DFT results

| crystal | space group | method | result |
|---|---|---|---|
| triclinic C₅H₃Ag₂N₂O₅V | P-1 | r²SCAN + SOC | VB spin splitting 0.00 meV; valence-band spin-splitting coefficient α 0.00 eV Å; conduction-band spin splitting Δc 0.00 meV; coefficient α of the linear-in-k spin splitting in the conduction band 0.00 eV Å |
| Rb4Tl3AgBr8 | R-3m | r²SCAN+rVV10 | main component Vzz of the EFG tensor at Tl 3.72 ×10²¹ V/m²; asymmetry parameter η of the Tl EFG tensor 0.76; main component Vzz of the EFG tensor at Ag 0.74 ×10²¹ V/m²; asymmetry parameter η of the Ag EFG tensor 0.01 |
| NiC6N2H4Br2 | Pmc21 | HSE06 hybrid DFT | theoretical band gap 2.77 eV |
| Sr2PdZn3 | Pmm2 | r2SCAN meta-GGA | ε″ (interband, 3 eV) 4.7; ε″ (interband, 5 eV) 2.9 |
| SrPbBr2F2 | P4mm | r²SCAN shifted to the HSE06 gap | direct absorption onset at α = 1 μm⁻¹ 4.40 eV; theoretical E_onset − Eg 0.07 eV; direct absorption onset at α = 10 μm⁻¹ 5.15 eV; direct absorption coefficient at 589 nm 0.00 per μm; ideal solar cell efficiency for a 0.5 μm thick absorber with direct absorption only 0.0 % |
| tetragonal PdPt₆Al | P4/mmm | r2SCAN meta-GGA | DOS at the Fermi level 0.89 per eV per atom |
| orthorhombic V₂Rh₃Pd₃ | Pmmm | r2SCAN meta-GGA | local magnetic moment on V 1.14 μ_B |
| orthorhombic Ba₃Ag₄Bi₄ | Immm | r²SCAN+rVV10 | ε′(633 nm) 16; optical dielectric constant (imaginary part, 633 nm) 19 |
| tetragonal Sc₄Ir₃Pd | P4/mmm | r2SCAN meta-GGA | NN Sc–Ir separation 2.77 Å; NN Sc–Pd separation 2.86 Å |
| trigonal HfMo₃Fe₈ | P3m1 | r2SCAN meta-GGA | formation energy from the elements 0.06 eV per atom |
| hexagonal La₃RhIn₃Pb₂ | P-62m | r2SCAN meta-GGA | ε″ (interband, 3 eV) 19; ε″ (interband, 5 eV) 8.4 |
| MnAu2 | Cmcm | r2SCAN meta-GGA | formation energy from the elements -0.27 eV per atom |
| trigonal Rb₃PbMn₂Br₉ | P-3m1 | HSE06 hybrid DFT | theoretical band gap 3.62 eV |
| hexagonal YHfCoAs₂ | P6₃mc | r2SCAN meta-GGA | energy above the convex hull 41 meV atom⁻¹; E_coh per atom 5.37 eV per atom; calculated density 8.45 g/cm³; DFT+SOC formation energy -1.176 eV per atom |
| tetragonal Zr₃Ru₂Rh | P4/mmm | r2SCAN meta-GGA | formation energy from the elements -0.74 eV per atom |
| trigonal Tl₂MoF₆ | P-3m1 | r²SCAN+U | volume magnetization μ0M 0.16 T |
| orthorhombic NaCuHfTe₂S | Cmcm | r2SCAN meta-GGA | formation energy from the elements -0.98 eV per atom |
| tetragonal Ba₂Pt₄In₃Bi | P-4m2 | r2SCAN meta-GGA | DOS at the Fermi level 0.36 per eV per atom |
| monoclinic CrMnZn₂ | Pm | r2SCAN meta-GGA | largest on-site spin moment (sphere-integrated) 3.61 μ_B |
| orthorhombic CaCr₂B₆ | Immm | r2SCAN meta-GGA | B–B nearest-neighbor distance 1.76 Å; NN Cr–B separation 2.13 Å; NN Ca–B separation 2.84 Å |
| monoclinic Sr₃CoRuO₆ | C2/c | r²SCAN+U | Co 3d PDOS per atom integrated over occupied states 7.2; barycentre of the filled part of the Co 3d band referenced to the valence band edge Ev -4.00 eV; Ru 4d PDOS per atom integrated over occupied states 5.9; barycentre of the filled part of the Ru 4d band referenced to the valence band edge Ev -3.69 eV; O 2p PDOS per atom integrated over occupied states 5.2; barycentre of the filled part of the O 2p band referenced to the valence band edge Ev -3.56 eV |
| SrP5 | Pnma | r2SCAN meta-GGA | P 3p PDOS per atom integrated over occupied states 3.6; occupied P 3p band centre relative to EF -4.71 eV |
| trigonal Rb₂Pb₂Ge₂O₇ | P-3m1 | r2SCAN meta-GGA | main component Vzz of the EFG tensor at Ge 9.11 ×10²¹ V/m²; asymmetry parameter η of the Ge EFG tensor 0.00; abs(CQ) for Ge 43.2 MHz; highest Ge NQR frequency 7.20 MHz |
| orthorhombic Li₃CuF₆ | Pna2₁ | r2SCAN meta-GGA | energy above the convex hull 0.0 meV atom⁻¹; E_coh per atom 3.99 eV per atom; calculated density 3.39 g/cm³ |